Simulation summary

Hf(NH2)Br2 on the Hf/N-terminated (100) surface of HfN
functional: rev-vdW-DF2
shortest bond from adsorbate Hf to surface N: 2.08 Å
shortest bond from adsorbate Hf to surface Hf: 3.09 Å
shortest bond from adsorbate Br to surface Hf: 2.79 Å
shortest bond from adsorbate N to surface Hf: 2.30 Å
longest Hf-Br bond length within the adsorbate: 2.75 Å
Hf-N bond length within the adsorbate: 2.17 Å